DFT results

compound  symmetry  method  interband ε2 at 0.5 eV  interband ε2 at 0.75 eV  interband ε2 at 1 eV  interband ε2 at 1.25 eV  interband ε2 at 1.5 eV  interband ε2 at 2 eV
ScNi4Zn8  I4/mmm  r²SCAN  70  38  24  17  14  18